Computed values

r²SCAN on r²SCAN+rVV10 geometries run on 2H-MoTe₂ (space group P63/mmc) with I replacing 1% of the Te atoms (2.6×10²⁰ cm⁻³), neutral impurities arranged periodically in the bulk layered host, at the pure host's r2SCAN+rVV10 lattice constants (remark: not checked against measurements) finished: SOC correction to EF − EC in a rigid-band model of the pristine host at equal electron density = -0.001 eV
r2SCAN run on AlAs (F-43m) with Zn on 1.56% of the Al sites (3.4×10²⁰ cm⁻³), periodic array of neutral dopants, at the undoped r2SCAN lattice (remark: not checked against measurements) finished: SOC correction to EV − EF in a rigid-band model of the pristine host at equal hole density = 0.065 eV
r²SCAN on r²SCAN+rVV10 geometries run on 2H-MoTe₂ (space group P63/mmc) with Nb replacing 2% of the Mo atoms (2.6×10²⁰ cm⁻³), neutral impurities arranged periodically in the bulk layered host, at the pure host's r2SCAN+rVV10 lattice constants (remark: not checked against measurements) finished: SOC correction to EV − EF in a rigid-band model of the pristine host at equal hole density = -0.013 eV